Simulation summary

| crystal | space group | case | theory | result |
|---|---|---|---|---|
| CaZnTeO5 | C2/c | (110) surface, 10.1 Å film | PBEsol | surface energy 0.69 J m-2 |
| SrLa3Zn2 | P4/mmm | Mg substituting for Zn, 1 in 8 | r2SCAN | density of states within about 0.4 eV of the Fermi energy 1.086 states/eV per atom |
| K₂SCl₄Br₂ | I4/m | - | HSE06 | V/N 28.5 Å^3/atom |
| MgBeZn₂Te₄ | Pm | - | PET-MAD-S 1.6 (machine-learned potential) | V/N 28.2 Å^3/atom |
| Ti2SnPtSe8 | C2/m | sheet, 2 layers | rev-vdW-DF2 | ionisation energy 5.53 eV |
| Y₂ScAlN₄ | I4̄ | neutral point defect Sc_Y (site 1 of 2), vs. pure elements, 40 atoms/cell | PET-OMat-S (machine-learned potential) | defect formation energy -0.23 eV |
| Y₃ScAg₂ | P4/mmm | - | LDA | density of states within about 0.2 eV of the Fermi energy 1.053 states/eV per atom |
| SrPtZn | Pnma | - | r2SCAN+SOC | density of states within about 0.4 eV of the Fermi energy 0.333 states/eV per atom |